Formula & System & Method & Remark & Result \\
\hline
Ti-doped 2H-MoTe₂ (P63/mmc) with 4.17% of Mo sites substituted (5.4×10²⁰ cm⁻³) & layered bulk, q = 0 dopants in a periodic supercell, cell fixed at the host r2SCAN+rVV10 lattice, dopant site mm2, spin-orbit coupling not included & r²SCAN on r²SCAN+rVV10 geometries & not checked against measurements; another form is close in energy, and other methods may prefer it; its carriers are neither clearly free nor bound; the valence band edge is ill-defined & theoretical center of gravity of the minority-spin in-gap impurity band relative to the valence-band maximum 0.21 eV; theoretical offset from the valence band maximum to the lower edge of the minority-spin in-gap dopant band 0.17 eV; theoretical upper edge of the minority-spin impurity band in the gap, measured from the valence band maximum 0.28 eV; occupation of the minority-spin impurity band in the band gap 1 %; fraction of the minority-spin in-gap impurity band localized on Ti 11 %; fraction of the minority-spin in-gap impurity band localized on the nearest neighbors of Ti 8 % \\
heavily beryllium-doped 4H-SiC (P6_3mc) with 1.56% silicon-site substitution (7.6×10²⁰ cm⁻³) & neutral impurity under periodic boundary conditions, hexagonal-layer site surrounded by 4 C, site-symmetry group 3m, cell held at the undoped r2SCAN lattice, without spin-orbit coupling & r²SCAN & not checked against measurements; another form is close in energy, and other methods may prefer it; its carriers are neither clearly free nor bound; the valence band edge is ill-defined & theoretical center of gravity of the minority-spin in-gap impurity band relative to the valence-band maximum 0.24 eV; theoretical offset from the valence band maximum to the lower edge of the minority-spin in-gap dopant band 0.16 eV; theoretical upper edge of the minority-spin impurity band in the gap, measured from the valence band maximum 0.34 eV; occupation of the minority-spin impurity band in the band gap 0.0 %; fraction of the minority-spin in-gap impurity band localized on Be 7 %; fraction of the minority-spin in-gap impurity band localized on the nearest neighbors of Be 34 % \\
GaP:C (F-43m, N_C = 3.9×10²⁰ cm⁻³, 1.56% of Ga sites) & without spin-orbit coupling, periodic arrangement of neutral dopant atoms, undoped bulk r2SCAN cell dimensions & LAK on r²SCAN geometries & not checked against measurements & theoretical center of gravity of the minority-spin in-gap impurity band relative to the valence-band maximum 1.70 eV; theoretical offset from the valence band maximum to the lower edge of the minority-spin in-gap dopant band 1.35 eV; theoretical upper edge of the minority-spin impurity band in the gap, measured from the valence band maximum 1.80 eV; occupation of the minority-spin impurity band in the band gap 43 %; fraction of the minority-spin in-gap impurity band localized on C 19 %; fraction of the minority-spin in-gap impurity band localized on the nearest neighbors of C 33 % \\